| formula | symmetry | functional | result |
|---|---|---|---|
| lithium metaborate | I$\bar{4}$2d | r2SCAN | 2p orbital population per B atom (occupied states) 1.1; normalized first moment of the occupied B 2p projected density of states about the VBM -5.25 eV; 2p orbital population per O atom (occupied states) 5.0; normalized first moment of the occupied O 2p projected density of states about the VBM -2.68 eV |
| La(OH)Br$_{2}$ | P2$_{1}$/m | r2SCAN+rVV10 | 5d orbital population per La atom (occupied states) 1.2; normalized first moment of the occupied La 5d projected density of states about the VBM -2.20 eV; 4f orbital population per La atom (occupied states) 0.2; normalized first moment of the occupied La 4f projected density of states about the VBM -1.49 eV; 2p orbital population per O atom (occupied states) 4.8; normalized first moment of the occupied O 2p projected density of states about the VBM -2.66 eV |